First-principles data

| Crystal | Space group | Case | Method | Remark | Result |
|---|---|---|---|---|---|
| monoclinic CrPt₅ | Pm, No. 6 | +2.4% strain along the [010] axis, no transverse cell relaxation | DFT-HSE06 | - | density of states N(E) averaged over approximately EF ± 0.4 eV 0.610 states/eV per atom; largest on-site spin moment 3.491 Bohr magnetons; E_strain 10.79 meV per atom; uniaxial stress (+ tensile, − compressive) 9.102 GPa |
| tetragonal Nb₂Si₁₀TaV₂ | I4/mmm, No. 139 | P = 5 GPa | OFR2 | - | density of states N(E) averaged over approximately EF ± 0.4 eV 0.363 states/eV per atom |
| orthorhombic EuZn | Pnma, No. 62 | constrained to the EuAg lattice | DFT-PBEsol | - | density of states N(E) averaged over approximately EF ± 0.4 eV 2.569 states/eV per atom; spin polarization around the Fermi energy 73.35 %; Hill-averaged shear modulus GH 10.58 GPa; Young's modulus E in the Hill approximation 28.13 GPa; largest on-site spin moment 6.873 Bohr magnetons; isotropic Poisson ratio (VRH) 0.329 |
| orthorhombic Au₂Rh₂Y₃Zn | Ama2, No. 40 | - | BEEF-vdW | - | density of states N(E) averaged over approximately EF ± 0.4 eV 0.603 states/eV per atom |
| tetragonal FeLaNSn | P4/nmm, No. 129 | spins antiparallel between neighbouring (100) planes | DFT-r2SCAN | - | density of states N(E) averaged over approximately EF ± 0.4 eV 0.464 states/eV per atom; largest on-site spin moment 2.653 Bohr magnetons; E − EFM (reference started ferromagnetic) 265.9 meV per Fe atom |
| trigonal Hf₆PtSn | P3̄, No. 147 | under biaxial strain of +4.5% in the (0001) plane, other dimensions fixed | DFT-r2SCAN | - | density of states N(E) averaged over approximately EF ± 0.4 eV 0.824 states/eV per atom; E_strain 68.84 meV per atom; average in-plane stress (σxx + σyy)/2 (tensile > 0) 10.78 GPa |
| A-site-ordered spinel Cr₄CuInSe₈ | - | spin-parallel state | DFT-PBEsol | - | density of states N(E) averaged over approximately EF ± 0.4 eV 0.260 states/eV per atom; spin polarization around the Fermi energy 74.25 %; largest on-site spin moment 2.920 Bohr magnetons |
| cubic AlCu₄ | P2₁3, No. 198 | -2% (110) biaxial strain | DFT-PBEsol | doubtful | density of states N(E) averaged over approximately EF ± 0.4 eV 0.301 states/eV per atom |
| Sr3Nb2TiO9 | P-3m1 | - | optB86b-vdW | - | density of states N(E) averaged over approximately EF ± 0.4 eV 0.225 states/eV per atom |
| trigonal C₄Nb₆TaW | P3m1, No. 156 | -0.5% (0001) biaxial strain | DFT-PBEsol | - | density of states N(E) averaged over approximately EF ± 0.4 eV 0.443 states/eV per atom; E_strain 1.097 meV per atom; average in-plane stress (σxx + σyy)/2 (tensile > 0) -2.715 GPa |
| Hf3ZrS8 | Pmmm | - | DFT-r2SCAN | - | density of states N(E) averaged over approximately EF ± 0.4 eV 0.112 states/eV per atom |
| Cu9NTe3 | Pm-3m | - | DFT-PBEsol | - | density of states N(E) averaged over approximately EF ± 0.4 eV 0.269 states/eV per atom; Hill-averaged shear modulus GH 13.78 GPa; Young's modulus E in the Hill approximation 39.56 GPa; C11 110.5 GPa; C12 96.99 GPa; C44 22.10 GPa |
| tetragonal BGaZr₄ | P4/mcc, No. 124 | constrained to the Ta₄GaB lattice | DFT-r2SCAN | doubtful: the average over energy may be far from the value at the Fermi level itself, and can even change the other way | density of states N(E) averaged over approximately EF ± 0.4 eV 0.785 states/eV per atom |
| C20H16Br4InS8Se8 | P-1 | - | rVV10 | - | density of states N(E) averaged over approximately EF ± 0.4 eV 0.070 states/eV per atom |
| monoclinic Ag₃AsCd₂O₆ | C2/m, No. 12 | - | DFT-PBEsol | - | density of states N(E) averaged over approximately EF ± 0.4 eV 0.152 states/eV per atom |
| monoclinic GeSc₆Se₂Te₃ | C2/m, No. 12 | - | HISS | - | density of states N(E) averaged over approximately EF ± 0.4 eV 0.379 states/eV per atom |
| trigonal Ge₄Pd₄Pt₃ | P3m1, No. 156 | constrained to the Pt₃Ni₄Ge₄ lattice | DFT-r2SCAN | - | density of states N(E) averaged over approximately EF ± 0.4 eV 0.312 states/eV per atom |
| orthorhombic Al₂B₅N₄P₃ | Imm2, No. 44 | - | OFR2 | - | density of states N(E) averaged over approximately EF ± 0.4 eV 0.175 states/eV per atom |
| MnCo3Ga2 | P-3m1 | - | DFT-r2SCAN | - | density of states N(E) averaged over approximately EF ± 0.4 eV 0.611 states/eV per atom; spin polarization around the Fermi energy 18.28 %; largest on-site spin moment 3.255 Bohr magnetons |
| orthorhombic Ga₂O₆Rh | Pnnm, No. 58 | - | DFT-r2SCAN | - | density of states N(E) averaged over approximately EF ± 0.4 eV 0.532 states/eV per atom |
| BaSrZn6In | P-3m1 | P-3m1 order with 0% unlike pairs | DFT-HSE06 | - | density of states N(E) averaged over approximately EF ± 0.4 eV 0.401 states/eV per atom |
| orthorhombic HfO₈Ta₂V | C222, No. 21 | P = 6 GPa | MS2 | - | density of states N(E) averaged over approximately EF ± 0.4 eV 0.222 states/eV per atom; spin polarization around the Fermi energy 76.43 %; largest on-site spin moment 2.318 Bohr magnetons |
| monoclinic MoO₈RuW | Cm, No. 8 | - | mTASK | - | density of states N(E) averaged over approximately EF ± 0.4 eV 0.191 states/eV per atom |
| V3ZrS8 | R-3m | - | DFT (LDA) | - | density of states N(E) averaged over approximately EF ± 0.4 eV 0.708 states/eV per atom; spin polarization around the Fermi energy 22.92 %; largest on-site spin moment 0.518 Bohr magnetons |